Simulation summary

DFT (LDA) run on Cu2MnS4Si (Pmn2_1), neutral antisite Si on the Cu sublattice (Si_Cu), 32-atom supercell finished: net spin moment of the cell = 19 μB, largest spin moment on one atom = 4.574 μB
DFT (PBEsol) run on AuCl3Fr (I4/mmm), Ni-for-Au substitution (Ni_Au) (4-fold site), 1 out of 8 finished: net spin moment of the cell = 0.951 μB, largest spin moment on one atom = 0.615 μB
r2SCAN+rVV10 run on fergusonite LaNbO4 (C2/c), Ga substituting for Nb, 1 in 4 finished: net spin moment of the cell = 2 μB, largest spin moment on one atom = 0.690 μB
MS1 run on SrCa5O6 (C2/m), Bi substituting for Ca (site 1 of 3), 1 in 15 finished: net spin moment of the cell = 1 μB, largest spin moment on one atom = 0.297 μB
optPBE-vdW run on CoGeMnTi (F-43m), neutral antisite Ge on the Co sublattice (Ge_Co), 32-atom supercell (remark: doubtful) finished: net spin moment of the cell = 0.991 μB, largest spin moment on one atom = 0.152 μB
r2SCAN+rVV10 run on wolframite-type nickel molybdate, F-for-O substitution (F_O) (next to 1 Mo and 2 Ni), 1 out of 16 (remark: not the ground state) finished: net spin moment of the cell = 7 μB, largest spin moment on one atom = 1.623 μB
DFT (PBEsol) run on MnTiF6 (Fm-3m), O substituting for F, 1 in 24 finished: net spin moment of the cell = 19 μB, largest spin moment on one atom = 4.262 μB
PBEsol+U run on vanadyl difluoride (P2_1/c), Cl-for-O substitution (Cl_O), 1 out of 8 finished: net spin moment of the cell = 9 μB, largest spin moment on one atom = 1.675 μB
r2SCAN+rVV10 run on niobium oxide triiodide (C2), Mo-for-Nb substitution (Mo_Nb), 1 out of 6 finished: net spin moment of the cell = 1 μB
TASK run on B2CrGaO6 (R-3), Si-for-B substitution (Si_B), 1 out of 8 finished: net spin moment of the cell = 13 μB, largest spin moment on one atom = 3.473 μB
HISS run on GdNi2O4 (I4_1/a), neutral O vacancy (V_O), 28-atom supercell finished: net spin moment of the cell = 30 μB, largest spin moment on one atom = 6.941 μB
DFT (r2SCAN) run on BaCINO (Pnma), As-for-C substitution (As_C), 1 out of 8 finished: net spin moment of the cell = 1 μB, largest spin moment on one atom = 0.357 μB
r2SCAN+rVV10 run on wolframite indium niobate, Cd-for-Nb substitution (Cd_Nb), 1 out of 4 finished: net spin moment of the cell = 3 μB, largest spin moment on one atom = 0.784 μB
DFT (r2SCAN) run on Heusler Fe2GaTi, neutral antisite Ga on the Ti sublattice (Ga_Ti), 32-atom supercell (remark: doubtful: the cell may not be fully relaxed) finished: net spin moment of the cell = 23.33 μB, largest spin moment on one atom = 2.149 μB
MS0 run on hexagonal yttria (P-3m1), Ag-for-Y substitution (Ag_Y), 1 out of 12 finished: net spin moment of the cell = 2 μB, largest spin moment on one atom = 0.612 μB
DFT (PBEsol) run on Al3As5BIn (R3m), Pb-for-In substitution (Pb_In), 1 out of 4 (remark: doubtful: the moment doesn't fit the electron count, so bands are partly filled on this k-mesh) finished: net spin moment of the cell = 0.550 μB, largest spin moment on one atom = 0.066 μB